MnP-type PdGe(110) surface, film 4.5 angstroms in thickness | SOGGA | workfunction: 4.67 eV
MoN2 in P-6m2 | r²SCAN+SOC | cell volume per atom: 9.4 A^3/atom
tetragonal Li₃PS₄ in I4̄2m, tetragonal | DFT-PBEsol | bulk modulus B0: 35 GPa
tetragonal CsK₂PdF₅ in P4/mbm, tetragonal, V_{F}⁰ (6-fold site), periodic cell with 36 atoms | r²SCAN+D3(BJ)-ATM | theoretical largest energy gap near the Fermi level: 1.766 eV | theoretical energy of the lowest unoccupied state relative to the highest occupied state: 1.766 eV
monoclinic Ga₂SSe₂ in Cc, monoclinic, V_{Se}⁰ (site 1 of 2), 30-atom cell, μi = μi(pure element) | PET-OMat-S+D3(BJ) (machine-learned potential) | formation energy: 2.65 eV
CaMg2MnSe4 in Fmmm, As substituting for Se (next to 1 Ca, 4 Mg and 1 Mn), 1 in 16 | r²SCAN+rVV10 | substitution energy: 2.25 eV
Y2Sn3Sb in I41/amd, neutral Y vacancy, 24-atom cell, from the pure elements | DFT-PBEsol | formation energy: 3.43 eV
Rb2VCl3F in Immm, (100) surface, 10.5 Å film | r²SCAN+D3(BJ)-ATM (remark: not the ground state) | maximum local spin moment: 2.385 μB